Calculated properties

AlGaAs (Al fraction 0.875)/AlGaAs (Al fraction 0.4375), coherently strained to (001)-oriented GaAs was studied in HSE06+SOC, where its ΔE_c (Al0.4375Ga0.5625As relative to Al0.875Ga0.125As) equals 0.209 eV, its ΔE_v (Al0.875Ga0.125As relative to Al0.4375Ga0.5625As) equals -0.258 eV, its calculated bandgap of Al0.875Ga0.125As equals 1.96 eV and its calculated bandgap of Al0.4375Ga0.5625As equals 1.92 eV.

β-(Al0.75In0.25)2O3/β-(In0.125Ga0.875)2O3, coherently strained to (001)-oriented β-(Al0.75In0.25)2O3 was studied in a dielectric-dependent hybrid+SOC, where its ΔE_c (β-(In0.125Ga0.875)2O3 relative to β-(Al0.75In0.25)2O3) equals -0.947 eV, its calculated bandgap of β-(Al0.75In0.25)2O3 equals 6.10 eV and its calculated bandgap of β-(In0.125Ga0.875)2O3 equals 4.86 eV.